Compound, Space group, System, Functional, Result
PtMn, P4/mmm, -, DFT-r2SCAN, heat of formation -0.75 eV/atom
Pb3Nb2SnO9, Pm, -, DFT-r2SCAN, ρ_calc 7.583 g cm⁻³; mean NN distance 2.051 Å; a 6.079 Å; unit cell dimension b 3.873 Å; unit cell dimension c 10.07 Å; lattice parameter β (conventional cell) 98.72 °
HfZrSn4S12, -, "two-dimensional structure, uniaxially strained by +1% along a shortest lattice vector", PBE0@PBE, electron affinity (EA) 5.02 eV
SiSb2O7, P63/m, -, DFT-PBE, ρ_calc 4.200 g cm⁻³; mean NN distance 1.832 Å; a 5.129 Å; unit cell dimension c 13.31 Å; mean bond length between the Sb site and its 4 nearest neighbours 1.904 Å